DFT results

| Formula | Symmetry | Method | Result |
|---|---|---|---|
| BaZn4Ge3 | P4/mmm, no. 123 | DFT-r2SCAN | reflectance at 450 nm 55 %; reflectance at 550 nm 53 %; reflectance at 633 nm 53 %; reflectance at 650 nm 53 % |
| Mn2VO4 | Cm, no. 8 | r²SCAN+U | electron effective mass in a direction tilted 18 degrees from the perpendicular to the ab plane 1.0 m_e; b-axis electron effective mass 5.4 m_e; effective electron mass at 18° to the a direction 8.9 m_e |